NbPt2Co [P4/mmm] by RPA@r²SCAN (remark: doubtful: it includes the strain energy of another functional's geometry) => enthalpy of formation -0.5 eV atom⁻¹